Task: estimate the transition-state theory on optB88-vdW//r2SCAN+rVV10 result for the reaction HCOOH → O2CH* + H* (by O-H scission, opening one of the surface's Si-O bonds) on methylated amorphous SiO2 (a model of SiOCH), with 2.8 Si-CH3 and 1.4 OH per nm² (1.45 nm² cell, gas at 10 Pa) (remark: r2SCAN+rVV10 missed its lab check on sticking probabilities; one patch of a glass that a learned potential made; the product can fall back, so it assumes a further step that takes 1 s; the slab may have a lower form; with estimated vibrations).
Answer: log10(net TOF / s⁻¹) at 150 °C, without competing reactions -16.8, log10(net TOF / s⁻¹) at 250 °C, without competing reactions -16.3, log10(net TOF / s⁻¹) at 350 °C, without competing reactions -16.0 and log10(net TOF / s⁻¹) at 450 °C, without competing reactions -15.8